First-principles data

| Compound | Symmetry | Case | Theory | Remark | Result |
|---|---|---|---|---|---|
| Ca2Br3Cl | Pm | Ag substituting for Ca (next to 5 Br and 1 Cl), 1 in 8 | PBEsol | - | net spin moment of the cell 1 μB; largest spin moment on one atom 0.304 μB |
| BaTlO6I | P312 | neutral Cu interstitial, 27-atom cell | r2SCAN | - | net spin moment of the cell 1 μB; largest spin moment on one atom 0.640 μB |
| ZnP₂ (zinc diphosphide) | Pna2₁ | Sn_P center (site 1 of 2), site fraction 1/16 | r2SCAN | doubtful | net spin moment of the cell 0.111 μB; largest spin moment on one atom 0.018 μB |
| B-niobium(V) oxide | - | Pb_Nb center, site fraction 1/8 | r2SCAN | - | net spin moment of the cell 1 μB; largest spin moment on one atom 0.532 μB |
| Sc₂Te₃ (scandium(III) telluride) | P1̄ | V_Te⁰ center (site 1 of 6), 40-atom host supercell | PBEsol | doubtful: the moment doesn't fit the electron count, so bands are partly filled on this k-mesh | net spin moment of the cell 0.972 μB; largest spin moment on one atom 0.130 μB |
| RhBiS2 | R-3m | Mn substituting for Rh, 25% Mn | r2SCAN | doubtful | net spin moment of the cell 3.669 μB |
| Ruddlesden–Popper Sr3Ti2O7 | I4/mmm | Au substituting for Ti, 1 in 8 | r2SCAN | doubtful | net spin moment of the cell 0.111 μB; largest spin moment on one atom 0.053 μB |
| MnSn₂O₂Cl₂ | - | Te_Cl center in a sheet, site fraction 1/10 | r2SCAN+rVV10 | not the ground state | net spin moment of the cell 24 μB; largest spin moment on one atom 4.310 μB |
| ilmenite nickel(II) titanate | R3̄ | P_O center, site fraction 1/24 | PBEsol | not the ground state | net spin moment of the cell 13 μB; largest spin moment on one atom 1.498 μB |
| Al₂TaNbO₈ | Cm | Si_Al center (site 1 of 2), site fraction 1/8 | PBEsol | doubtful | net spin moment of the cell 0.332 μB; largest spin moment on one atom 0.051 μB |
| cubic SrTiO3 | Pm-3m | Si substituting for O, 1 in 24 | PBEsol | doubtful: the moment doesn't fit the electron count, so bands are partly filled on this k-mesh | net spin moment of the cell 1.889 μB; largest spin moment on one atom 0.510 μB |
| YVO4 | I41/amd | Ni substituting for V, 1 in 8 | r2SCAN | - | net spin moment of the cell 5 μB; largest spin moment on one atom 2.191 μB |
| LiNbO3-type ZnGeO3 | R3c | Ag substituting for Zn, 1 in 14 | LDA | - | net spin moment of the cell 1 μB; largest spin moment on one atom 0.396 μB |
| Ba₂ZnO₃ | C2/c | C_O center (site 1 of 4), site fraction 1/12 | PBEsol | - | net spin moment of the cell 2 μB; largest spin moment on one atom 0.945 μB |
| Rb₂TeBr₄I₂ | I4/m | V_I⁰ center, 36-atom host supercell | GAM | - | net spin moment of the cell 0.998 μB; largest spin moment on one atom 0.276 μB |
| MgCd₂HgS₄ | I4̄2m | Cu_Mg center, site fraction 1/4 | r2SCAN+D3(BJ)-ATM | doubtful | net spin moment of the cell 0.407 μB; largest spin moment on one atom 0.166 μB |
| K₂TaNbO₆ | I4mm | Hf_Nb center, site fraction 1/4 | HSE06 | doubtful | net spin moment of the cell 0.000 μB; largest spin moment on one atom 0.028 μB |
| Y₂MnS₄ | I4₁/amd | In_Y center, site fraction 1/8 | r2SCAN | - | net spin moment of the cell 20 μB; largest spin moment on one atom 4.430 μB |
| Mg2InAl3O8 | C2/m | neutral Al vacancy (4-fold site), 28-atom cell | r2SCAN | - | net spin moment of the cell 3.001 μB; largest spin moment on one atom 0.699 μB |
| TaWMo₃N₅ | P3m1 | Mn_W center, site fraction 1/4 | HSE06 | doubtful | net spin moment of the cell 3.487 μB |
| BeAg₂SiS₄ | I4̄ | Sb_Si center, site fraction 1/5 | PBEsol | - | net spin moment of the cell 0.968 μB; largest spin moment on one atom 0.111 μB |
| Ba₃RuFe₂O₉ | P3̄m1 | V_O⁰ center (next to 1 Fe and 1 Ru), 30-atom host supercell | HSEsol | - | net spin moment of the cell 26 μB; largest spin moment on one atom 4.145 μB |
| orthorhombic PZO | - | P_O center (site 5 of 5), site fraction 1/24 | PBEsol | doubtful | net spin moment of the cell 0.500 μB; largest spin moment on one atom 0.195 μB |
| Ge₃Si | P3m1 | As_Si center (site 1 of 4), site fraction 1/12 | r2SCANh | doubtful | net spin moment of the cell 1 μB |